Task: estimate the MACE-MPA-0 (machine-learned potential) result for CaCdCo2Al8 in Cmmm.
Answer: formation energy -0.27 eV/atom

Task: estimate the GGA-PBE result for antiperovskite CdCNi3.
Answer: formation energy -0.01 eV/atom

Q: What does GGA-PBEsol give for PtZnAl in F-43m?
A: The formation energy is -0.59 eV/atom.

Q: What does GGA-PBEsol give for TeSeO6 in Pmma (remark: doubtful: it includes the strain energy of another functional's geometry)?
A: The formation energy is -0.26 eV/atom.